DFT results

Crystal  System  Theory  4th shortest Be···O contact distance among O atoms adjacent to Be or to its initial position [Å]  Be–O stretching force constant for the 4th nearest O among the neighbors of Be and of its initial site [eV/Å²]  5th shortest Be···O contact distance among O atoms adjacent to Be or to its initial position [Å]  Be–O stretching force constant for the 5th nearest O among the neighbors of Be and of its initial site [eV/Å²]  6th shortest Be···O contact distance among O atoms adjacent to Be or to its initial position [Å]  Be–O stretching force constant for the 6th nearest O among the neighbors of Be and of its initial site [eV/Å²]
corundum (aluminium oxide)  Be_Al center, q = +3, with off-site relaxation of the beryllium atom  HSE06  1.71  4.5  2.42  1.2  2.51  1.0